Computed values

[r²SCAN] Cd₇Se₅Te₂ (space group R3m): average volume per atom = 31 Å³/atom
[PBEsol] Ca₂TeF₂ (space group P-3m1), (11-20) biaxial strain, ε = -1.5%: average volume per atom = 20 Å³/atom
[PBEsol] Pd₅ZnSb (space group P4/mmm): average volume per atom = 16 Å³/atom
[PBEsol] Ti₃Ru₄Pt₂Al₃ (space group P-3m1): average volume per atom = 14 Å³/atom
[PET-MAD-S 1.6+D3(BJ) (machine-learned potential)] Li₅HF₄ (space group R-3m), (0001) biaxial strain, ε = +4.5%: average volume per atom = 8 Å³/atom
[PBEsol] La2Pt4InSi3 (space group P-4m2), -1% biaxial strain in the (001) plane: average volume per atom = 19 Å³/atom
[PBEsol] La₃Cu₄Si₄ (space group I-43m): average volume per atom = 19 Å³/atom
[PET-OMat-S (machine-learned potential)] TaRuNiSi₃ (space group R3m): average volume per atom = 15 Å³/atom
[PBEsol] V₂RhNi (space group P4/mmm): average volume per atom = 12 Å³/atom
[r²SCAN] dimolybdenum carbide (Mo₂C) (space group I4/mcm): average volume per atom = 12 Å³/atom
[LAK] Hf₂Zr₂CN₃ (space group R-3m): average volume per atom = 12 Å³/atom
[PET-OMat-S (machine-learned potential)] LaRu₂SiP (space group I4mm): average volume per atom = 18 Å³/atom